Formula; Space group; Case; Theory; Volume [Å³ per atom]
hexagonal MoNbPt6; P-6m2; -2% [0001] uniaxial strain; optB88-vdW; 15.7